monoclinic HfO2 [P2_1/c], pair made of titanium replacing hafnium and lithium in an interstitial position, charge -1, spin 1, about C1 symmetry, nucleus: Hf with 7 O at 2.06 to 2.25 Å, 3.53 Å from the atom with the most spin by r2SCAN on HSE06 geometries (remark: hardly checked against measurements for such a metal; the isotropic part lacks core polarization) → isotropic ¹⁷⁷Hf hyperfine coupling a 3.89 MHz, axial ¹⁷⁷Hf hyperfine coupling b (A∥ = a + 2b) -0.09 MHz
HfZrO4 [Pc], tungsten replacing hafnium, polar orthorhombic phase, Hf and Zr in alternate (001) planes, charge 0, spin 1, about C1 symmetry, nucleus: Hf with 7 O at 2.03 to 2.26 Å, 3.5 Å from the atom with the most spin by r2SCAN on HSE06 geometries (remark: hardly checked against measurements for such a metal; the isotropic part lacks core polarization) → isotropic ¹⁷⁷Hf hyperfine coupling a 6.83 MHz, axial ¹⁷⁷Hf hyperfine coupling b (A∥ = a + 2b) 0.30 MHz